Calculated properties

Compound & Space group & Case & Theory & Remark & Density of states within about 0.2 eV of the Fermi level [states/eV per atom] \\
\hline
anti-NiAs-type niobium nitride & - & (10-10) facet, t$_{film}$ = 5.1 Å & DFT (PBEsol) & - & 0.792 \\
SnCuO2 & P4mm & sheet, 1 layer & rVV10 & doubtful & 0.245 \\